| Compound | Symmetry | System | Theory | Remark | Result |
|---|---|---|---|---|---|
| metal-ferroelectric-metal stack of (001)-oriented P4mm PbZr0.5Ti0.5O3 and Rh(001) electrodes at zero bias | - | 17 cation planes thick, ending in (Zr,Ti)O2, ordered alloy, fcc Rh strained to fit the film, abrupt single-domain model, at the interface that the polarization points toward | r2SCAN+rVV10 | not checked against measurements; the electrode is strained by up to 6.0% | out-of-plane separation Δz between the film's outermost cations and the electrode's terminating plane 2.22 Å; intralayer buckling of the electrode's 1st layer 0.52 Å; Bader charge per unit area of the electrode half nearer the interface -1.46 e/nm²; mean QTAIM charge of the outermost O atoms in the film -1.24 e; maximum protrusion of film oxygen beyond the film's outermost cations -0.12 Å |
| wurtzite AlN | P63mc | Ga on Al's site next to Zn on Al's site, charge -1 | r2SCAN meta-GGA | - | Bader charge on a single N atom at 1.2 Å from the defect centre -2.05 e; Bader charge on a single N atom at 2.1 Å from the defect centre -2.21 e; 2-atom average of the N net atomic charge (Bader) at 2.5 Å from the defect center -2.26 e; 4-atom average of the Al net atomic charge (Bader) at 2.7 Å from the defect center 2.41 e; 2-atom average of the N net atomic charge (Bader) at 3.1 Å from the defect center -2.22 e; Bader charge on a single N atom at 3.4 Å from the defect centre -2.27 e |
| metal-insulator-metal stack (monoclinic HfO2(001), TaN(001) electrodes) | - | Hf atom (bonded to 5 O at 1.98 to 2.68 Å and 1 N at 2.10 Å; 2.6 Å from the defect's centre; 2.5 Å into the monoclinic HfO2(001) from the electrode's outer plane) at an O vacancy (1.9 Å into the monoclinic HfO2(001) from the electrode's outer plane) in a stack | PBEsol ΔSCF on r2SCAN geometries | atoms' shifts narrowly missed their lab check; one small model of the interface; the stack has a lower, rebuilt form; atoms move off their sites; a final state screened by an electron from the metal, up to 1 eV under the poorly screened one; the oxide's binding energies are probably too high | ΔBE (Hf 4f, Fermi-referenced solid minus vacuum-referenced HfF4 gas) -9.30 eV |
| initially bare TiN(100), after adding 8.4 Cl per nm² | - | one impact of a neutral 25 eV Ar atom, perpendicular impact 0.1 Å from the topmost atom (Cl), trajectory 0.10 Å from Cl at +2.2 Å relative to the top and 0.10 Å from Ti at the top, substrate T = 0 K, depth referenced to the highest host atom, negative values above it | r2SCAN molecular dynamics | one trajectory, not a mean | ΔE_pot(t = 1.2 fs) -0.02 eV; ΔE_pot(t = 7.1 fs) 0.07 eV; ΔE_pot(t = 13.1 fs) 1.15 eV; ΔE_pot(t = 19.4 fs) 7.14 eV; ΔE_pot(t = 26.1 fs) 13.63 eV; ΔE_pot(t = 35.5 fs) 13.48 eV |
| gas-phase dissociation LaCp2Br → LaCp2 + Br | - | - | ωB97M-V//ωB97X-D3(BJ) | not checked against measurements | dissociation energy at 0 K 4.83 eV |
| H diffusion along the (11-21)[1-100] symmetric tilt grain boundary in hcp Ru | - | - | RPBE | the same calculation in r2SCAN missed its lab check | energy change on segregation from the lowest-energy site in bulk Ru (negative if energetically favourable) 0.01 eV |
| VN (vanadium nitride) | Fm-3m | fully relaxed (110)[1-10] shear deformation | DFT (PBEsol) | in r2SCAN the structure is unstable, or nearly so, even before it's strained | τ_true(γ = 1.4%) 3.58 GPa; τ_true(γ = 3.5%) 8.97 GPa; τ_true(γ = 7%) 17.0 GPa; τ_true(γ = 10.5%) 23.5 GPa; τ_true(γ = 14%) 27.9 GPa; τ_true(γ = 17.5%) 30.2 GPa |
| decomposition of adsorbed Rh(hfac)(CO) to adsorbed Rh(CO) and adsorbed hexafluoroacetylacetonate on Rh(100) | - | hfac: hexafluoroacetylacetonate | rev-vdW-DF2 | - | r(Rh···O) of the scissile bond in the transition structure 3.46 Å; abs(ν_imag) at the TS, rigid slab 61 1/cm; net atomic Bader charges summed over the adsorbate in the transition state -1.13 e; ΔZPE‡ (forward) -0.01 eV |
| amorphous 2:1:2 indium-gallium-zinc oxide | - | Zn atom (bonded to 4 O; 3.26 Å from the defect) at interstitial H (charge -1; as H on metal; nearest metals In at 1.8 Å, In at 2.0 Å, Zn at 2.4 Å, Zn at 2.7 Å and In at 3.2 Å) | HSE06 on r2SCAN geometries | such values missed their lab check; a learned potential made the glass; usually not the lowest form at this charge | electric quadrupole interaction constant C_Q(⁶⁷Zn) -10.3 MHz |
| the reaction Ni(PF3)4* → Ni(PF3)3* + PF3* on Al/Ni-terminated NiAl(110) precovered with 11.0 H per nm² | - | 1.64 nm² cell | RPBE//rev-vdW-DF2 | the reactant is unbound in this method, so this means little | E_a from the adsorbed reactant 1.31 eV |
| near-interfacial nitrogen vacancy in the SiO2/GaN(1-100) system | - | distance into GaN from interface 1: 0.5 Å, first coordination shell of 3 Ga and 1 Si | HISS | one site in one model; includes a wider rearrangement of the stack; the carrier is trapped on other atoms nearby; the same calculation in HSE06 missed its lab check | U_eff = E(q+1) + E(q−1) − 2E(q) at q = +1 1.65 eV; U_eff = E(q+1) + E(q−1) − 2E(q) at q = 0 0.29 eV; U_eff = E(q+1) + E(q−1) − 2E(q) at q = -1 1.03 eV |
| intermetallic Ni2Al3 | P-3m1 | N interstitial, lowest-energy site, N coordinated by 4 Al, host Ni atoms relaxed off their lattice sites | r2SCAN meta-GGA | rough, from a coarse k-mesh | Ω_rel 2.4 Å³ |
| (101)-oriented alpha-cristobalite SiO2 with a silanol number of 4.9 OH/nm2 (all single silanols) | - | reaction O-Sn(iPr)(NMe2)2* + NH3 → O-Sn(iPr)(NH2)(NMe2)* + HNMe2 (co-reactant's ligand exchange; following O-H* + Sn(iPr)(NMe2)3 → O-Sn(iPr)(NMe2)2* + HNMe2; the grafted Sn is bonded to one O of the surface), cell area 1.63 nm² | HSE06-D3(BJ)//r2SCAN+rVV10 | - | calculated thin-slab band gap including surface states before the reaction 5.02 eV; ε_HOMO of the starting slab relative to the vacuum level -6.10 eV; slab ε_LUMO referenced to the vacuum level (before reaction) -1.08 eV; calculated thin-slab band gap with surface states for the product surface after any gaseous product has desorbed 4.53 eV; slab HOMO energy vs. vacuum after reaction (any gas-phase product removed) -5.60 eV; E_LUMO − E_vac of the slab after reaction, with any gaseous byproduct removed -1.07 eV |
| amorphous In-Ga-Zn oxide (In:Ga:Zn = 1:4:1) | - | O atom (neighbours Ga at 1.87 Å (which has 4 O), Ga at 1.92 Å (4 O), Ga at 2.12 Å (5 O); 3.95 Å from the defect) at an O vacancy (charge +2; the missing O was bonded to 1 In and 2 Ga; nearest metals Ga at 2.4 Å, In at 2.5 Å, Ga at 2.9 Å, Ga at 2.9 Å and Ga at 3.3 Å), 1 eV broadening, energy scale calibrated to ZnO's measured peak | LAK with a full core hole on r2SCAN geometries | not checked against measurements; a learned potential made the glass | σ_peak (O K-edge absorption, 1st of 3 peaks) 0.95 Mb; O K-edge absorption cross section at the 2nd of 3 peaks 0.71 Mb; absolute height of the 3rd of 3 oxygen K-edge absorption peaks 0.70 Mb |
| O + Al(CH3)2Cl → OH + Al(CH2)(CH3)Cl (abstraction, gas phase) | - | - | ωB97X-D3(BJ) | - | ΔS_act at 298 K and 1 bar (triplet PES, separated reactants as reference) -118.4 J/(mol K); zero-point energy contribution to the activation enthalpy relative to the separated reactants on the triplet pathway -13.9 kJ mol⁻¹ |
| monoclinic HfO2 | P2_1/c | complex of the H interstitial and an O interstitial, spin state with total moment 1 μB for defect charge 0 and 0 μB for defect charge -1 | HISS | one charge is never the lowest (negative U); such values missed their lab check | classical (Franck-Condon) emission energy for radiative electron capture at charge 0 2.62 eV; E_abs for electron photoemission to the conduction band from q = -1 (vertical) 6.10 eV |
| gaseous AlCl(OSiMe3) | - | name: chloro(trimethylsiloxo)aluminium | binary-encounter-Bethe (BEB) theory on G0W0 levels//ωB97X-D3(BJ) | this method missed its lab check | peak total electron-impact ionisation cross-section 20.9 Å² |
| anatase (TiO2) | - | Ru interstitial, in the lowest-energy configuration along its migration path | DFT (PBEsol) | not checked against measurements | ΔV_rel (q = +2, E_F = E_V) 12.6 Å³; relaxation volume (charge state +2, electron reservoir at the CBM) 10.2 Å³ |
| O_i near the o-Hf0.5Zr0.5O2(100)/a-SiO2 interface | - | depth of 4.4 Å in amorphous SiO2 from interface 1, 2 Si neighbor(s) in charge state 0, 2 Si neighbor(s) in charge state -2 | r2SCAN meta-GGA | one site in one model; shallow levels aren't counted; the defect moves or rebonds away from this site; its depth differs with its charge | favoured charge state with the Fermi level at the valence band edge of orthorhombic Hf0.5Zr0.5O2 0.00 e; favoured charge state with the Fermi level at the conduction band edge of orthorhombic Hf0.5Zr0.5O2 -2 e |
| a-Ga-Zn-O (cation ratio Ga:Zn = 5:1) | - | Ga atom (bonded to 5 O; to 4 O without the defect; 3.57 Å from the defect) at interstitial H (charge -1; as a hydroxyl; nearest metals Ga at 2.2 Å, Zn at 2.5 Å, Ga at 2.5 Å, Ga at 2.7 Å and Ga at 3.1 Å) | r2SCAN meta-GGA | such values missed their lab check; a learned potential made the glass; metals trap two of the electrons; includes a lasting rearrangement of the glass | ⁷¹Ga quadrupole coupling constant (C_Q) -9.4 MHz; quadrupole asymmetry parameter η 0.61 |
| a-In-Zn-O (cation ratio In:Zn = 2:1) | - | Zn atom (bonded to 5 O; to 4 O without the defect; 2.42 Å from the defect) at interstitial H (charge +1; as a hydroxyl; nearest metals Zn at 2.4 Å, In at 2.6 Å, In at 2.8 Å, In at 2.8 Å and In at 3.4 Å) | r2SCAN meta-GGA | not checked against measurements; a learned potential made the glass; includes a lasting rearrangement of the glass; without the cell's charged background, about 0.2 eV higher per unit of positive charge; with the core hole its sign may differ | initial-state Zn 1s core-level shift (CLS) from the mean Zn binding energy in the defect-free film -0.25 eV; initial-state chemical shift of the Zn 1s XPS binding energy from the same atom's defect-free value -0.22 eV |
| Mo | Im-3m | Mn-Mn pair (Mn on Mo's site), 108-site supercell | PBEsol on rescaled r2SCAN geometries | the same calculation in r2SCAN missed its lab check on indium's pairs in Cu and Ag; the functionals find different magnetic states | E_b of the most stable configuration found (E_b > 0 for attraction) 0.106 eV |
| bare Ag(111) | - | ordered monolayer of the amine C4H11N (R-NH2 → RNH2*, R = butyl), 3.97 molecules per nm², 2 per cell | optB88-vdW on rev-vdW-DF2 geometries | not checked against measurements; noisy by about 0.05 eV | bare-substrate work function 4.81 eV |
| Si(111) surface with each topmost Si atom bonded to one Br atom | - | etch step (*Si)3SiBr + H2O(g) → (*Si)3Si(OH) + HBr(g) (H2O replacing Br), cell area 1.15 nm² | transition-state theory on rev-vdW-DF2//r2SCAN+rVV10 | r2SCAN+rVV10 missed its lab check on barriers; a higher saddle may lie on the way | log10 of the rate of passage through the TS in s⁻¹ per free site from the gas-phase reactant at 1 Torr and 25 °C -21.4; log10 of the rate of passage through the TS in s⁻¹ per free site from the gas-phase reactant at 1 Torr and 250 °C -11.7; log10 of the rate of passage through the TS in s⁻¹ per free site from the gas-phase reactant at 1 Torr and 600 °C -6.4; log10 k (k in s⁻¹, reaction from the adsorbed state, 25 °C) -15.3 |
| zinc-blende GaAs | F-43m | B on Ga's site next to a vacancy of As, net spin 0 μB at charge +1 and 1 μB at charge 0, in a metastable form at charge 0 | HSE06 hybrid DFT | such values missed their lab check | emission bandwidth at 0 K for electron capture by a center of charge +1 0.12 eV; emission FWHM at 0 K for hole capture in charge state 0 0.17 eV |
| zincblende BN | - | complex of a missing B atom and the H interstitial, charge 0, spin 1, about C3v symmetry, nucleus: N with 3 B at 1.51 to 1.53 Å, with the most spin, mean of 3 alike | HSE06 hybrid DFT | - | smallest-magnitude principal value of the ¹⁴N hyperfine tensor 7.43 MHz; intermediate-magnitude principal value of the ¹⁴N hyperfine tensor 7.92 MHz; ¹⁴N hyperfine A-tensor eigenvalue with the largest absolute value 49.9 MHz; core spin-polarisation contribution to the ¹⁴N Fermi contact term -14.1 MHz |
| β-Si3N4 | - | complex of a Mg-on-Si substitution and Si on the N site, charge-state-specific ground-state geometry | HSE06 hybrid DFT | not checked against measurements | lowest principal value of the force dipole tensor at defect charge q = +3, Fermi level at the top of the valence band (positive when it dilates the crystal) -13.2 eV; middle principal elastic dipole moment at charge +3, Fermi level at VBM (sign convention: positive expands the crystal) 1.0 eV; largest eigenvalue of the defect force-dipole tensor at charge +3, with the Fermi level at the valence band edge (positive when the defect expands the lattice) 15.9 eV |
| clean MgO(100) | - | surface Mg atom (bonded to 5 O, and to F of the adsorbate; level with the adsorbate-free surface's top heavy atom; one of 2 alike) beside intact adsorbed BF3, coverage = 0.71/nm2 | r2SCAN ΔSCF on r2SCAN+rVV10 geometries | its lab check passed, but had no case like this | Mg 2p3/2 core-level shift with respect to the substrate line 0.82 eV; initial-state Mg 2p3/2 chemical shift referenced to the substrate signal 0.50 eV; final-state relaxation term in BE(Mg 2p3/2) − BE(substrate Mg 2p3/2) 0.32 eV |
| wurtzite Al0.67Sc0.33N(0001) thin-film capacitor with its top and bottom Mo(110) electrodes shorted together | - | 8 cation planes thick, ordered alloy with zigzag chains of the rarer cation, bcc Mo strained to fit the film, single domain, with 1/3 F added for each outermost cation at its top interface, polarized away from the top interface | HSE06 band edges on the r2SCAN+rVV10 line-up | this method missed its lab check; an interface reacted | electron barrier height for polarization directed away from the interface 1.43 eV; φ_Bn at the interface where P points from the film into the electrode 1.73 eV; hole barrier height for polarization directed away from the interface 2.74 eV; p-type Schottky barrier with polarisation pointing towards the interface 2.44 eV |
| amorphous In-Ga oxide (In:Ga = 1:5) | - | O atom (of a hydroxyl; neighbours Ga at 1.91 Å (which has 4 O), Ga at 1.95 Å (5 O); H at 0.992 Å; 0.99 Å from the defect) at interstitial H (charge +1; as a hydroxyl; nearest metals Ga at 2.3 Å, Ga at 2.5 Å, Ga at 2.6 Å, Ga at 2.7 Å and Ga at 2.9 Å) | r2SCAN meta-GGA | such values missed their lab check; a learned potential made the glass | ¹⁷O quadrupolar coupling constant C_Q 6.34 MHz; quadrupole asymmetry parameter η 0.70 |
| elementary step NH2(ads) + O(ads) → NH(ads) + OH(ads) on C54-TiSi2(131) (Si/Ti termination, axes a < b < c) | - | - | RPBE//rev-vdW-DF2 | not checked against measurements | reaction energy for separately adsorbed reactants and products 0.15 eV |
| surface reaction WOCl4* + Si* ⟶ WOCl3* + SiCl* over Si-terminated tetragonal WSi2(112) with 14.5 nm⁻² of preadsorbed Si | - | supercell area of 1.24 nm² | harmonic transition-state theory on optB88-vdW//rev-vdW-DF2 | the same calculation in rev-vdW-DF2 missed its lab check on clean surfaces' barriers; the surface itself rearranges; the layer rearranges into a lower form than its reference; the search may have missed a lower arrangement of the layer; only an estimate, as no saddle converged | log10 of the forward rate constant in s⁻¹ at 200 °C, per site at unit coverages 7.6; log10 of the forward rate constant in s⁻¹ at 300 °C, per site at unit coverages 8.7; log10 of the forward rate constant in s⁻¹ at 400 °C, per site at unit coverages 9.4; log10(k_rev/s⁻¹) at 300 °C, per site at unit coverages -1.5 |